DFT results

Q: What does SG4 give for a (100)-oriented Ca2Sc2Sb2P surface in I4/mmm (thickness t = 12.1 Å) (remark: doubtful: it includes the strain energy of another functional's geometry)?
A: The surface energy is 0.7 J/m².